Calculations on a (100)-oriented surface of monoclinic TeSe5 (space group C2, no. 5) (21.1 Å film) with PBEsol yield an electron affinity χ of 5.04 eV.